First-principles data

CuMnO2 in P-1, uniaxial [100] strain of -2% | vdW-DF2 | net magnetization 0.0 μ_B/atom
FeCo2Ni2Pt in Cm | r2SCAN | net magnetization 1.4 μ_B/atom
Sr2CaRuO6 in I4/m, biaxial ε_∥ = -1.6%, (001) plane | LDA | net magnetization 0.2 μ_B/atom
Cd3MnS3Se in P4/mmm | vdW-DF2 (remark: not the ground state) | net magnetization 0.6 μ_B/atom
CrPd2Zn6 in C2/m, fixed CrPd2Au6 cell | PBEsol | net magnetization 0.4 μ_B/atom
Y5CoPd4 in P4/mmm, fixed Y5CoAg4 cell | PBEsol | net magnetization 0.1 μ_B/atom
MnRhZn6 in Fm-3m | MS-B86bl | net magnetization 0.4 μ_B/atom
Ti2FeAuCo2Al2 in P-4m2 | r2SCAN | net magnetization 0.0 μ_B/atom
FeSc2Si2 in P4/mbm, fixed FeTi2Si2 cell | OFR2 | net magnetization 0.1 μ_B/atom
WV3S2Se6 in P3m1 | r2SCAN+SOC | net magnetization 0.2 μ_B/atom
FePt2Ga in I4/mmm | LDA | net magnetization 0.8 μ_B/atom
CoCl2 (cobaltous chloride) in Fm-3m | LDA (remark: not the ground state) | net magnetization 1.0 μ_B/atom
UFe2Ge2 in I4/mmm | rVV10 | net magnetization 0.3 μ_B/atom
Heusler MnCo2Si | PBEsol+SOC | net magnetization 1.2 μ_B/atom; vs expt.: saturation moment per atom = 1.27 μB
Co2NiIr2Al5 in P-1, ordered C2/m structure | HSEsol | net magnetization 0.2 μ_B/atom
CrTi2HfN4 in Cmmm, uniaxial [010] strain of +1% | HSE06 | net magnetization 0.2 μ_B/atom